Simulation summary

With PBEsol+SOC, we obtain for Co2Ni3 in C2/m a DOS near E_F (about ±0.4 eV) of 1.220 states/eV per atom, a largest local magnetic moment (spin contribution) of 1.688 Bohr magnetons and a magnitude of the largest atomic orbital magnetic moment of 0.073 Bohr magnetons.

With r²SCAN+rVV10, we obtain for TiWCo3Al3 in P-4m2 a DOS near E_F (about ±0.4 eV) of 0.563 states/eV per atom, a near-E_F spin polarization of -26.80 % and a largest local magnetic moment (spin contribution) of 1.829 Bohr magnetons.

Calculations on a neutral Se vacancy defect (3-fold site) in Co4AgSe8 in I-4m2 (26-atom supercell) with DFT (LDA) yield a DOS near E_F (about ±0.4 eV) of 0.721 states/eV per atom.

Calculations on Ni6Ag2SnPb11 in Pm with HISS yield a DOS near E_F (about ±0.4 eV) of 0.361 states/eV per atom.

Calculations on Sr6Zn5Al in Cmmm with WC yield a DOS near E_F (about ±0.4 eV) of 0.688 states/eV per atom.

Calculations on Mg4IrRh3 in R-3m with r²SCAN+SOC yield a DOS near E_F (about ±0.4 eV) of 0.703 states/eV per atom.

Calculations on a neutral Sn-on-Se antisite (site 3 of 8) in TiSn2PtSe8 in P1 (24-atom supercell) with HISS (remark: doubtful: the run may have ended in a false, metastable or unconverged electronic or spin state) yield a DOS near E_F (about ±0.4 eV) of 0.189 states/eV per atom.

With hybrid DFT (HSE06), we obtain for Co3CuAu5In6 in P31m (middle pair) a DOS near E_F (about ±0.4 eV) of 0.237 states/eV per atom, a near-E_F spin polarization of -20.24 % and a largest local magnetic moment (spin contribution) of 2.021 Bohr magnetons.

With r²SCAN-L, we obtain for CaYSe2 in R-3m a DOS near E_F (about ±0.4 eV) of 0.386 states/eV per atom.

With MS0, we obtain for the neutral Li interstitial in SnGe11 in Pmm2 (24-atom supercell) a DOS near E_F (about ±0.4 eV) of 0.204 states/eV per atom.

With MS1, we obtain for a neutral Mg-on-Ba antisite in BaMgAu in P31m (27-atom supercell) a DOS near E_F (about ±0.4 eV) of 0.613 states/eV per atom.

With DFT-PBEsol, we obtain for a substitutional Co impurity at the Ni site in Ca4Ni in R-3m (on 1 of 7 sublattice sites) a DOS near E_F (about ±0.4 eV) of 0.741 states/eV per atom.

Calculations on a neutral C vacancy defect in Ti4SnC2Se in P-6m2 (32-atom supercell) with DFT (r2SCAN) yield a DOS near E_F (about ±0.4 eV) of 0.512 states/eV per atom.

Calculations on HfRhNiZn in I-4m2 with rVV10 yield a DOS near E_F (about ±0.4 eV) of 0.402 states/eV per atom.

With DFT (r2SCAN), we obtain for ScCu2Al in Fm-3m a DOS near E_F (about ±0.4 eV) of 0.369 states/eV per atom.

Calculations on V3N2 in R-3c with HISS yield a DOS near E_F (about ±0.4 eV) of 0.444 states/eV per atom.

With rMS-RPBEl, we obtain for a neutral Al vacancy defect (site 4 of 5) in Sr2Al7Si in P-4m2 (40-atom supercell) a DOS near E_F (about ±0.4 eV) of 0.296 states/eV per atom.

Calculations on a neutral Pt vacancy defect (site 2 of 4) in HfMn2Pt9 in P4/mmm (24-atom supercell) with hybrid DFT (HSE06) yield a DOS near E_F (about ±0.4 eV) of 0.505 states/eV per atom, a near-E_F spin polarization of 12.92 %, a net μ_spin per cell of 18.27 Bohr magnetons and a largest local magnetic moment (spin contribution) of 4.428 Bohr magnetons.

With DFT (r2SCAN), we obtain for Sr2IrCo in R3m a DOS near E_F (about ±0.4 eV) of 0.626 states/eV per atom, a near-E_F spin polarization of -28.40 % and a largest local magnetic moment (spin contribution) of 1.598 Bohr magnetons.

With HISS, we obtain for a substitutional Bi impurity at the Ge site in Ta3GeN in Cmcm (on 1 of 6 sublattice sites) a DOS near E_F (about ±0.4 eV) of 0.298 states/eV per atom.

Calculations on a substitutional Mn impurity at the Co site (site 2 of 3) in FeCo5Pt6 in P4/mmm (Mn doping level: 20%) with DFT (r2SCAN) yield a DOS near E_F (about ±0.4 eV) of 0.712 states/eV per atom, a near-E_F spin polarization of -55.54 %, a net μ_spin per cell of 17.44 Bohr magnetons and a largest local magnetic moment (spin contribution) of 3.912 Bohr magnetons.

Calculations on a neutral S vacancy defect (site 5 of 7) in TaW3S7Te in P1 (24-atom supercell) with HSE06+D3(BJ) yield a DOS near E_F (about ±0.4 eV) of 0.191 states/eV per atom.

Calculations on a substitutional vanadium impurity at the Ti site in corundum-type Ti2O3 (on 1 of 16 sublattice sites) with DFT-PBEsol yield a DOS near E_F (about ±0.4 eV) of 0.518 states/eV per atom, a near-E_F spin polarization of 5.22 %, a net μ_spin per cell of 1.911 Bohr magnetons and a largest local magnetic moment (spin contribution) of 1.387 Bohr magnetons.

Calculations on Y6ZrO12 in R-3 with hybrid DFT (HSE06) yield a DOS near E_F (about ±0.4 eV) of 0.618 states/eV per atom.